First-principles data

Crystal  Symmetry  Functional  Average volume per atom [Å³/atom]
SnP7  P-3  r²SCAN  26.6